Formula, Case, Functional, Remark, Average metal–oxygen bond distance for O bonded to 4 cations at the positively poled surface [angstrom], Mean Bader charge of 4-coordinate oxygen at the positively polarised face [e]
"freestanding (0001)-oriented film of wurtzite ZnO (P63mc, 6 cation layers thick)", bare, r2SCAN+rVV10, not checked against measurements; the relaxation didn't fully converge; it may have no barrier to the lower form; only metastable, 1.96, -1.28
a free-standing (001) film of 6 cation layers cut from polar orthorhombic (Pca21) Hf0.5Zr0.5O2, "polar axis c, Hf and Zr in alternate planes, bare, faces named by its polarization as cut", r2SCAN+rVV10, "not checked against measurements; the film left that phase as it relaxed, and what it became depends on the search", 2.24, -1.37